ThCsSe₂ in P6₃/mmc was studied in r²SCAN+rVV10, where its shortest Th–Se distance equals 2.98 Å and its shortest Cs–Se distance equals 3.54 Å.